DFT results

PbHgBr<sub>4</sub> [C2/m] was studied in r2SCAN+rVV10, where its atomic volume equals 32 Å³/atom.
Within DFT-r2SCAN, Zr<sub>5</sub>Mo [P4/mmm] is found to have an atomic volume of 22 Å³/atom.
AcGaO<sub>3</sub> [Pm-3m] was studied in DFT-r2SCAN, where its atomic volume equals 12 Å³/atom.
Within r2SCAN+rVV10, La<sub>6</sub>As<sub>3</sub>PSe<sub>2</sub> [C2/m] is found to have an atomic volume of 29 Å³/atom.